Simulation summary

compound & space group & system & method & remark & result \\
\hline
trigonal Ca$_{2}$SnTe$_{3}$ & P$\bar{3}$m1 & - & DFT (r2SCAN) & - & theoretical lowest direct bandgap 1.607 eV \\
Cs4TeSeS4 & Cm & - & DFT (r2SCAN) & without LO-TO splitting & highest phonon wavenumber at q = 0 (without LO–TO splitting) 373 cm^-1 \\
tetragonal Hg$_{4}$ZnS$_{5}$ & I$\bar{4}$m2 & +0.5% axial strain in the [100] direction & hybrid DFT (HSE06) & - & theoretical E$_{g}$ 0.8 eV \\
tetragonal SrCu$_{2}$Ge$_{2}$ & I4/mmm & - & AM05 & - & cell volume per atom 18 Å³/atom \\
Ca3Ru2Au & P4/mmm & - & MACE-MPA-0 (machine-learned potential) & without LO-TO splitting & highest phonon wavenumber at q = 0 (without LO–TO splitting) 225 cm^-1 \\
trigonal AlB$_{2}$P$_{3}$ & P3m1 & +1.5% axial strain in the [0001] direction & DFT (r2SCAN) & - & E$_{strained}$ − E$_{unstrained}$ 3.088 meV/atom; axial stress under uniaxial loading (tensile positive) 4.667 GPa \\
Mg3AgCu2 & P4/mmm & - & SOGGA11 & - & cell volume per atom 17 Å³/atom \\
tetragonal NiIn$_{2}$ & I4/mcm & - & DFT-PBEsol & - & DOS near E$_{F}$ (about ±0.4 eV) 0.493 states/eV per atom \\